RPBE run on ordered Ba0.5Sr0.5F2 (P4/nmm, no. 129), +0.5% biaxial strain in the (001) plane finished: calculated lowest direct bandgap = 7.255 eV
rev-vdW-DF2 run on ordered In0.75Al0.25Sb0.5As0.5 (C2, no. 5), +0.8% biaxial strain in the (100) plane finished: calculated E_gap = 0.00 eV
rev-vdW-DF2 run on WOSe (P-6m2, no. 187), -1.5% uniaxial strain along [0001] finished: strain energy = 0.728 meV per atom, uniaxial stress σ (positive in tension) = -0.801 GPa
revPBE run on PbZrSi2O8 (Imm2, no. 44), at 5 GPa finished: reciprocal of the direction-averaged inverse hole effective mass = 1.728 mₑ